First-principles data

Boltzmann equation in r2SCAN+rVV10 predicts that Ge2Te3 (P-31m) (temperature: 300) (remark: without scattering by electrons) has a r2SCAN BTE phonon thermal conductivity κph in the direction of poorest heat conduction at 300 K of 0.95 W/mK and a κL,max/κL,min at 300 K (r2SCAN, BTE) of 2.52.